First-principles data

With HSE06, we obtain for a Ga dangling bond (backed by two As and one O) with Si in place of the Ga near the interface of Al2O3 on cation-terminated In0.5Ga0.5As(001) (0.4 Å inside In₀.₅Ga₀.₅As from interface 1, the cation-terminated top In₀.₅Ga₀.₅As (001) surface capped by Al₂O₃) (remark: one site in one model; the defect moves or rebonds away from this site; this method missed its lab check) an ε(+2/+1) − E_VBM, In₀.₅Ga₀.₅As of 0.10 eV and an ε(+1/0) − E_VBM, In₀.₅Ga₀.₅As of 0.28 eV.